Simulation summary

Formula; Case; Method; Remark; Bond length O-Ga [Å]; Bond length O-Ti (to the adsorbate) [Å]
bare, unpassivated amorphous InGaZnO₄; "surface O atom (bonded to Ga, and to Ti of the adsorbate; 0.3 Å above the adsorbate-free surface's top heavy atom) beside reacted Ti(NMe2)4 (split into C6H18N3Ti (on O and Zn) and C2H6N (on Ga)), coverage 0.86 per nm²"; r2SCAN+rVV10; "one small patch, and a learned potential made the glass; other products may be lower"; 1.86; 1.75